Computed values

Crystal & Space group & Case & Theory & Remark & Result \\
\hline
HfSiC$_{2}$ & P3m1 & -1.5% (0001) biaxial strain & HSE06@PBE & - & computed smallest direct gap 1.636 eV \\
Zr$_{2}$W$_{3}$N$_{5}$ & I4/mmm & - & PET-OMat-S (machine-learned potential) & without LO-TO splitting & top optical phonon 621 cm⁻¹ \\
Al$_{4}$PAs$_{2}$Sb & Pmm2 & [100] axis strained uniaxially by +2.4% & PBE+D4 & - & energy relative to the unstrained cell 4.277 meV/atom; uniaxial stress, positive in tension 2.385 GPa \\
GeSi$_{2}$O$_{6}$ & C222 & under 12 GPa & DFT-PBEsol & - & volume 13.2 Å³ per atom \\